Within MS2, cubic Co$_3$IrNb$_4$Pb$_4$ (P$\bar{4}$3m) is found to have an E$_{mix}$ (ref. NbIrPb and NbCoPb, both F$\bar{4}$3m) of 13.63 meV per atom.